Computed values

GaTi2SiN5 (space group P-3m1) | r²SCAN | density: 3.81 g/cm³ | energy above competing phases: 91 meV/atom | cohesive energy: 5.81 eV/atom | states at Fermi level: 0.18 per eV per atom
WBi3 (space group P2/m) | r2SCAN+rVV10 | volume: 29.6 Å³/atom